## +2 charged peroxide defect (self-trapped holes) in amorphous indium gallium zinc oxide (In:Ga:Zn = 3:1:2)
HSE06 (relaxed in HSE06) results
remark: a learned potential made the glass; not checked against measurements, and a related check on crystals missed
standard deviation over sites at the top of the valence band of the effective correlation energy U: 0.41 eV